When the (112) surface of ThNi2P2 (space group P4/nmm) is calculated with the study of adsorption in HSE06+D4 (starting from r2SCAN's structures), the E_ads of COOH (HSE06+D4) is -2.39 eV, the E_ads(COOH) − E_ads(HCOO) (HSE06+D4) is 0.86 eV and the E_ads of HCOO (HSE06+D4) is -3.25 eV.

When the (111) surface plane of ZrAuAl2 (space group P4/mmm) is calculated with the study of adsorption in HSE06+D4 (starting from r2SCAN's structures), the E_ads of COOH (HSE06+D4) is -1.70 eV, the E_ads(COOH) − E_ads(HCOO) (HSE06+D4) is 1.36 eV and the E_ads of HCOO (HSE06+D4) is -3.06 eV.